DFT results

formula & symmetry & case & method & result \\
\hline
MgZn3Se3Te & R3m & - & DFT-PBEsol & Debye temperature from elastic wave velocities 240.5 K \\
orthorhombic PtIr$_3$Nb$_4$Ca$_2$ & Amm2 & - & DFT-HSE06 & formation enthalpy -0.5 eV per atom \\
NaBaHgBi & F-43m & (110) surface, 11.3 Å film & HISS+SOC & E$_{vac}$ − E$_{VBM}$ 3.2 eV \\
tetragonal WMoAgLaO$_8$ & I$\bar{4}$ & - & DFT-r2SCAN & alloy formation enthalpy from the I$\bar{4}$ parent compounds LaAgMo$_2$O$_8$ and LaAgW$_2$O$_8$ -1.358 meV atom⁻¹ \\